DFT results

[PBEsol on HSE06 geometries] monoclinic ZrO2 (P21/c, monoclinic), H-Mg pair (H_i–Mg_Zr), charge 0, spin 1/2, about C1 symmetry, nucleus: O with 1 Mg at 2.12 Å and 3 Zr at 2.15 to 2.26 Å, 2.61 Å from the atom with the most spin (remark: this charge is never the stable one; the sign means little, as η is near 1): quadrupolar coupling constant χ of oxygen-17 = -0.93 MHz